DFT results

We ran DFT (r2SCAN) on substitutional Sb on the C site in 4H-CSi (P6<sub>3</sub>mc) (4H, on C(h), q = 0, 2S = 1) and found that its minimum principal value of the onsite force-constant tensor Φ<sub>ii</sub> of the antimony atom is 26.8 eV/Å², its intermediate principal on-site spring constant k<sub>mid</sub> of antimony is 27.6 eV/Å² and its Sb self-force constant along the stiffest principal axis is 28.0 eV/Å².